An ordered monolayer of the amine C18H39N (R-NH2 → RNH2*, R = octadecyl) on bare GaN(10-10) (2.43 molecules per nm², 2 per cell) was studied in rev-vdW-DF2 (remark: this kind of calculation missed its lab check; protons moved, so the layer isn't quite the equation's product), where its monolayer thickness (from the uncoated surface's top atom to the molecules', not counting H) equals 11.6 Å. A Ga atom (bonded to 5 O; to 4 O without the defect; 3.58 Å from the defect) at an O vacancy (charge +2; the missing O was bonded to 2 Ga and 1 Zn; nearest metals Ga at 2.0 Å, Ga at 2.1 Å, Zn at 2.5 Å, Ga at 3.6 Å and Zn at 3.7 Å) in amorphous Ga-Zn oxide (Ga:Zn = 5:1) was studied in DFT-r2SCAN (remark: not checked against measurements; a learned potential made the glass; without the cell's charged background, about 0.2 eV higher per unit of positive charge; with the core hole its sign may differ), where its initial-state Ga 1s binding-energy shift (relative to its element's mean in the defect-free film) equals 0.65 eV and its initial-state Ga 1s binding-energy shift (relative to the same atom without the defect) equals 0.27 eV.